{"formula": "Cd3S2Se", "sg": "#43", "case": "tellurium dopant on a selenium site, 1-in-4 replacement", "xc": "SevenNet-0 (machine-learned potential)", "substitutional energy [eV]": 0.42}
{"formula": "In7N8Sc", "sg": "#12", "case": "carbon dopant on a nitrogen site (site 1 of 4), 1-in-16 replacement", "xc": "vdW-DF-cx", "remark": "doubtful", "total spin moment ms of the cell [μB]": 0.249, "largest atomic spin magnetic moment [μB]": 0.067}
{"formula": "K2Ni4Te3Se", "sg": "Amm2", "xc": "HSE", "enthalpy of formation [eV atom⁻¹]": -0.48}
{"formula": "MoNbSn4", "sg": "#140", "case": "lead dopant on a tin site, 1-in-16 replacement", "xc": "r2SCAN+SOC", "remark": "doubtful: it includes the strain energy of another functional's geometry", "substitutional energy [eV]": 0.50}
{"formula": "Rh3W", "sg": "#194", "case": "silicon dopant on a rhodium site, 1-in-18 replacement", "xc": "HSE", "remark": "doubtful", "substitutional energy [eV]": -0.23}
{"formula": "BiBr6Rh", "case": "sheet", "xc": "r²SCAN", "E_vac − E_CBM [eV]": 4.83}
{"formula": "orthorhombic AgInSe2", "xc": "r²SCAN", "enthalpy of formation [eV atom⁻¹]": -0.53, "observed": "AgInSe2 (I-42d): formation enthalpy -241.8 kJ/mol"}
{"formula": "BiClTe", "sg": "#186", "case": "sheet, 2 ML", "xc": "r2SCAN+D3(BJ)", "hole conductivity effective mass (directional harmonic mean) [m₀]": 1.499}